Calculated properties

CdSe2Sn2Te (C2/c), C2 site ordering, fraction of unlike pairs = 56% | PBEsol | mean atomic volume: 26.7 Å3/atom